DFT results

Pd at the Σ7 (0001) twist grain boundary in hcp Ru, one solute per 1.33 nm² of GB, occupying the most loosely packed Ru site / DFT-r2SCAN (remark: this method missed its lab check) / E<sub>seg</sub> relative to a substitutional site in bulk Ru (negative if bound): -0.44 eV